DFT results

Q: What does r2SCAN+D3(BJ)-ATM give for Al8P3As4Sb (Pm) (remark: doubtful)?
A: The average high-frequency dielectric constant is 8.182 and the n_avg (long-wavelength limit, mean over directions) is 2.860.

Q: What does PBEsol give for Na3Ba3P2Sb (P-62m) (remark: doubtful)?
A: The average high-frequency dielectric constant is 9.301 and the n_avg (long-wavelength limit, mean over directions) is 3.050.